compound; case; functional; remark; Hf 4f core-level shift relative to the perfect crystal [eV]
monoclinic HfO2; H–N complex (H_i–N_O), charge 0, on the O site with 3 Hf at 2.04 to 2.14 Å, atom: Hf with 6 O at 2.07 to 2.21 Å, 1 N at 2.11 Å and 1 H at 2.37 Å, 2.1 Å from the defect; HSE06 ΔSCF on r2SCAN geometries; "such values missed their lab check, which had only other elements; the frozen core may make Hf's shifts 10 to 20% too large"; -0.21